Calculated properties

DFT (r2SCAN) run on rubidium ruthenium fluoride Rb6RuF12 [R-3] finished: Bader volume averaged over Rb sites = 27.5 Å3, Bader volume averaged over Ru sites = 9.4 Å3, Bader volume averaged over F sites = 18.6 Å3
DFT (r2SCAN) run on cesium palladium fluoride CsPdF3 [Pm-3m] finished: separation of the two highest valence bands in the VBM spin channel = 0.00 eV
DFT (r2SCAN) run on SrEuCu2Sn4 intermetallic [Amm2] finished: mean net atomic charge of Sr from Bader analysis = 1.38 e, mean net atomic charge of Eu from Bader analysis = 1.33 e, mean net atomic charge of Cu from Bader analysis = -0.43 e, mean net atomic charge of Sn from Bader analysis = -0.46 e
DFT (r2SCAN) run on Ca7Sn2GeN2 [Cmmm] finished: principal EFG component Vzz at the N site = 1.07 ×10²¹ V/m², asymmetry parameter of the electric field gradient at N = 0.54, magnitude of e²qQ/h at the N site = 0.527 MHz, position of the highest-frequency peak in the nitrogen NQR spectrum = 0.466 MHz
DFT (r2SCAN) run on B82-Zr2Al [P63/mmc] finished: resistivity × MFP, worst axis = 15.4 ×10⁻¹⁶ Ω m²
DFT (r2SCAN) run on CaPdSn6 intermetallic [Amm2], Mössbauer signal from 119Sn nuclei finished: average isomer shift relative to CaSnO3 or SnO2 = 2.54 mm/s
DFT (r2SCAN) run on Fe4PdAl5 intermetallic [P4/mmm] (remark: metallic, and in good metals electrons carry most of the heat) finished: B/G = 1.48, P-wave velocity VP = 6.23 km s⁻¹, vt = 3.71 km s⁻¹, Debye-averaged speed of sound = 4.11 km s⁻¹, T_Debye = 525 K, κL,min = 1.4 W/m-K
DFT (r2SCAN) run on Sc2NiRh3 [R-3m] finished: elastic tensor component C11 = 301 GPa, elastic tensor component C12 = 132 GPa, elastic tensor component C13 = 115 GPa, elastic tensor component C33 = 304 GPa, elastic tensor component C44 = 60.5 GPa, elastic tensor component C14 = 16.2 GPa
r²SCAN+U run on Ba3Ti20O40 [C2/m] finished: net magnetization = 0.0 μ_B/atom
DFT (r2SCAN) run on La2CuAg2 intermetallic [Amm2] finished: interband part of Im ε(ω) at a photon energy of 3 eV = 7.9, interband part of Im ε(ω) at a photon energy of 5 eV = 5.3
hybrid DFT (HSE06) run on diaboleite (Pb2Cu(OH)4Cl2) finished: theoretical energy gap = 3.8 eV
r²SCAN+rVV10 run on lanthanum vanadium selenide LaVSe4 [P-1] finished: magnitude of e²qQ/h at the V site = 3.11 MHz, position of the highest-frequency peak in the vanadium NQR spectrum = 0.653 MHz